DFT results

Formula	Case	Method	Remark	Result
am-InGaZnO<sub>4</sub>	O atom (bonded to 1 In and 3 Zn; 2.65 Å from the defect) at an O vacancy holding one H (charge +1; as H on metal; the missing O was bonded to 1 In and 3 Zn; nearest metals Zn at 1.9 Å, Zn at 2.0 Å, In at 2.0 Å, Zn at 2.8 Å and Zn at 3.3 Å)	HSE06 on r2SCAN geometries	such values missed their lab check; a learned potential made the glass; includes a lasting rearrangement of the glass; the sign means little, as η is near 1	¹⁷O quadrupolar coupling constant C_Q -1.57 MHz
In-Ga-Zn oxide (amorphous, 2:3:1 metal atomic ratio)	O atom (bonded to 2 Ga and 2 Zn at 1.90 to 2.15 Å), defect-free, quenched sample 2	r2SCAN	such values missed their lab check; a learned potential made the glass	¹⁷O quadrupolar coupling constant C_Q -2.34 MHz; EFG asymmetry parameter η 0.39
In-Zn-O in the amorphous phase (In:Zn at. ratio 1:1)	O atom (bonded to 2 In and 2 Zn; 3.57 Å from the defect) at interstitial H (charge -1; as a hydroxyl; nearest metals Zn at 2.5 Å, Zn at 2.5 Å, Zn at 2.6 Å, In at 2.6 Å and In at 2.6 Å)	LAK on r2SCAN geometries	such values missed their lab check; a learned potential made the glass; metals trap two of the electrons, and in HSE06 such forms are almost never as stable as charge +1	¹⁷O quadrupolar coupling constant C_Q 3.00 MHz
amorphous Ga-Zn oxide (Ga:Zn = 5:1)	O atom (bonded to 1 Ga and 2 Zn at 1.83 to 1.92 Å), defect-free, quenched sample 2	HSE06 on r2SCAN geometries	such values missed their lab check; a learned potential made the glass	¹⁷O quadrupolar coupling constant C_Q 4.48 MHz